Calculated properties

an isolated pair of neutral O and Hf atoms, lowest electronic state found, classical scattering by the repulsive part of the potential, by centre-of-mass energy by scalar-relativistic MP2 (remark: not checked against measurements) => σm at 100 eV 2.68 Å², σm at 300 eV 1.70 Å², σm at 1000 eV 0.898 Å², σm at 3000 eV 0.438 Å²
isolated Rb⁰–Ba⁰ atom pair, classical trajectories on the repulsive branch of the lowest potential curve found, at the stated c.m. energy by scalar-relativistic r²SCAN (remark: not checked against measurements) => σm at 100 eV 6.09 Å², σm at 300 eV 3.61 Å², σm at 1000 eV 1.89 Å², σm at 3000 eV 0.998 Å²
isolated K⁰–Cu⁰ atom pair, classical trajectories on the repulsive branch of the lowest potential curve found, at the stated c.m. energy by scalar-relativistic r²SCAN (remark: not checked against measurements) => σm at 100 eV 3.18 Å², σm at 300 eV 1.88 Å², σm at 1000 eV 1.00 Å², σm at 3000 eV 0.492 Å²
isolated Cu⁰–Ba⁰ atom pair, classical trajectories on the repulsive branch of the lowest potential curve found, at the stated c.m. energy by scalar-relativistic LDA (remark: not checked against measurements) => σm at 100 eV 4.32 Å², σm at 300 eV 2.78 Å², σm at 1000 eV 1.59 Å², σm at 3000 eV 0.843 Å²
isolated Li⁰–Ba⁰ atom pair, classical trajectories on the repulsive branch of the lowest potential curve found, at the stated c.m. energy by scalar-relativistic MP2 (remark: not checked against measurements) => σm at 100 eV 2.55 Å²
an isolated pair of neutral P and Hf atoms, lowest electronic state found, classical scattering by the repulsive part of the potential, by centre-of-mass energy by scalar-relativistic CCSD(T) (remark: not checked against measurements; less sure, as one determinant describes the pair poorly) => σm at 100 eV 3.99 Å², σm at 300 eV 2.45 Å², σm at 1000 eV 1.27 Å²
isolated Kr⁰–Bi⁰ atom pair, classical trajectories on the repulsive branch of the lowest potential curve found, at the stated c.m. energy by scalar-relativistic CCSD(T) (remark: not checked against measurements) => σm at 100 eV 5.80 Å², σm at 300 eV 3.60 Å², σm at 1000 eV 2.02 Å², σm at 3000 eV 1.10 Å²
isolated Co⁰–As⁰ atom pair, classical trajectories on the repulsive branch of the lowest potential curve found, at the stated c.m. energy by scalar-relativistic MP2 (remark: not checked against measurements; less sure, as one determinant describes the pair poorly; far from CCSD(T), as second order isn't enough) => σm at 100 eV 3.55 Å²
isolated Mg⁰–Sr⁰ atom pair, classical trajectories on the repulsive branch of the lowest potential curve found, at the stated c.m. energy by scalar-relativistic ωB97M-V (remark: not checked against measurements) => σm at 100 eV 3.83 Å², σm at 300 eV 2.03 Å², σm at 1000 eV 0.984 Å², σm at 3000 eV 0.449 Å²
isolated K⁰–Te⁰ atom pair, classical trajectories on the repulsive branch of the lowest potential curve found, at the stated c.m. energy by scalar-relativistic PBE0 (remark: not checked against measurements) => σm at 100 eV 4.91 Å², σm at 300 eV 2.89 Å², σm at 1000 eV 1.44 Å², σm at 3000 eV 0.706 Å²
an isolated pair of neutral Ne and Cs atoms, lowest electronic state found, classical scattering by the repulsive part of the potential, by centre-of-mass energy by scalar-relativistic LDA (remark: not checked against measurements) => σm at 100 eV 3.57 Å², σm at 300 eV 2.14 Å², σm at 1000 eV 1.06 Å²
an isolated pair of neutral Cu and Xe atoms, lowest electronic state found, classical scattering by the repulsive part of the potential, by centre-of-mass energy by scalar-relativistic PBE0 (remark: not checked against measurements) => σm at 100 eV 4.42 Å², σm at 300 eV 2.83 Å², σm at 1000 eV 1.59 Å², σm at 3000 eV 0.839 Å²
isolated Tc⁰–Te⁰ atom pair, classical trajectories on the repulsive branch of the lowest potential curve found, at the stated c.m. energy by scalar-relativistic ωB97M-V (remark: not checked against measurements) => σm at 100 eV 5.48 Å², σm at 300 eV 3.49 Å², σm at 1000 eV 1.93 Å², σm at 3000 eV 1.05 Å²
isolated He⁰–Xe⁰ atom pair, classical trajectories on the repulsive branch of the lowest potential curve found, at the stated c.m. energy by scalar-relativistic r²SCAN (remark: this method missed its lab check on noble gases' repulsion below 80 eV) => σm at 100 eV 2.05 Å², σm at 300 eV 1.00 Å², σm at 1000 eV 0.388 Å², σm at 3000 eV 0.144 Å²
isolated Ne⁰–Lu⁰ atom pair, classical trajectories on the repulsive branch of the lowest potential curve found, at the stated c.m. energy by scalar-relativistic LDA (remark: not checked against measurements) => σm at 100 eV 3.21 Å², σm at 300 eV 1.90 Å², σm at 1000 eV 1.00 Å², σm at 3000 eV 0.499 Å²
isolated Xe⁰–Re⁰ atom pair, classical trajectories on the repulsive branch of the lowest potential curve found, at the stated c.m. energy by scalar-relativistic CCSD(T) (remark: not checked against measurements) => σm at 100 eV 5.99 Å², σm at 300 eV 3.86 Å², σm at 1000 eV 2.20 Å², σm at 3000 eV 1.23 Å²
isolated K⁰–Tl⁰ atom pair, classical trajectories on the repulsive branch of the lowest potential curve found, at the stated c.m. energy by scalar-relativistic CCSD(T) (remark: not checked against measurements) => σm at 100 eV 4.87 Å², σm at 300 eV 2.93 Å², σm at 1000 eV 1.57 Å², σm at 3000 eV 0.815 Å²
an isolated pair of neutral Sc and Ag atoms, lowest electronic state found, classical scattering by the repulsive part of the potential, by centre-of-mass energy by scalar-relativistic LDA (remark: not checked against measurements) => σm at 100 eV 3.98 Å², σm at 300 eV 2.47 Å², σm at 1000 eV 1.36 Å², σm at 3000 eV 0.694 Å²
an isolated pair of neutral Rh and Ag atoms, lowest electronic state found, classical scattering by the repulsive part of the potential, by centre-of-mass energy by scalar-relativistic ωB97M-V (remark: not checked against measurements) => σm at 100 eV 4.98 Å², σm at 300 eV 3.19 Å², σm at 1000 eV 1.84 Å², σm at 3000 eV 1.02 Å²
isolated V⁰–Pd⁰ atom pair, classical trajectories on the repulsive branch of the lowest potential curve found, at the stated c.m. energy by scalar-relativistic CCSD(T) (remark: not checked against measurements; less sure, as one determinant describes the pair poorly) => σm at 100 eV 3.80 Å², σm at 300 eV 2.43 Å², σm at 1000 eV 1.37 Å², σm at 3000 eV 0.714 Å²
isolated Cr⁰–Os⁰ atom pair, classical trajectories on the repulsive branch of the lowest potential curve found, at the stated c.m. energy by scalar-relativistic CCSD(T) (remark: not checked against measurements; less sure, as one determinant describes the pair poorly) => σm at 100 eV 3.90 Å², σm at 300 eV 2.60 Å², σm at 1000 eV 1.53 Å², σm at 3000 eV 0.843 Å²
isolated S⁰–Br⁰ atom pair, classical trajectories on the repulsive branch of the lowest potential curve found, at the stated c.m. energy by scalar-relativistic CCSD(T) (remark: not checked against measurements) => σm at 100 eV 3.83 Å², σm at 300 eV 2.23 Å², σm at 1000 eV 1.08 Å²
isolated He⁰–Bi⁰ atom pair, classical trajectories on the repulsive branch of the lowest potential curve found, at the stated c.m. energy by scalar-relativistic PBE0 (remark: not checked against measurements) => σm at 100 eV 2.02 Å², σm at 300 eV 1.03 Å², σm at 1000 eV 0.436 Å², σm at 3000 eV 0.172 Å²
isolated V⁰–Nb⁰ atom pair, classical trajectories on the repulsive branch of the lowest potential curve found, at the stated c.m. energy by scalar-relativistic MP2 (remark: not checked against measurements; far from CCSD(T), as second order isn't enough) => σm at 100 eV 3.53 Å²